DFT results

[r²SCAN ΔSCF on r²SCAN+rVV10 geometries] pristine InP (110) facet, surface In atom (bonded to 3 P, and to O of the adsorbate; 0.2 Å below the adsorbate-free surface's top heavy atom) beside the adsorbed product of the step MeOH → OMe* + H* (MeOH dissociates at a bond to H), coverage 0.68 per nm² (remark: its lab check passed, but had no case like this; its calibration, in a metal, may not carry over; the product may have lower forms): In 3d5/2 binding energy (referenced to the vacuum level of the adsorbate-free surface, calibrated to one measured line) = 448.88 eV
[HSE06 ΔSCF on r²SCAN+rVV10 geometries] hydroxylated bixbyite In2O3(111), with 3.4 bridging OH per nm², surface In atom (bonded to 5 O, and to O of the adsorbate; 1.3 Å below the adsorbate-free surface's top heavy atom) beside reacted acetylacetone (enol) (split into C5H7O2 (on In) and H (on O)), coverage 0.56 per nm² (remark: its calibration, in a metal, may not carry over; other products may be lower): In 3d5/2 binding energy (referenced to the vacuum level of the adsorbate-free surface, calibrated to one measured line) = 448.77 eV
[HSE06 ΔSCF on r²SCAN+rVV10 geometries] pristine In0.5Ga0.5As (110) facet, surface In atom (bonded to 3 As, and to 2 O of the adsorbate; 2.4 Å below the adsorbate-free surface's top heavy atom) beside intact adsorbed RuO4, coverage 0.69 per nm² (remark: its lab check passed, but had no case like this; the alloy is an ordered stand-in; its calibration, in a metal, may not carry over; a bond of the surface opens): In 3d5/2 binding energy (referenced to the vacuum level of the adsorbate-free surface, calibrated to one measured line) = 449.02 eV